First-principles data

- barium lanthanum tantalum oxide Ba2LaTaO6 [P2_1/c, monoclinic]: HSE06 enthalpy of formation -3.19 eV/atom
- H6N2O3S [R3, rhombohedral]: r2SCAN+D4 enthalpy of formation -0.72 eV/atom
- Y-Pb compound YPb [Pnma, orthorhombic]: r²SCAN enthalpy of formation -0.65 eV/atom
- Eu2F2HI [P-3m1, trigonal]: r²SCAN enthalpy of formation -2.67 eV/atom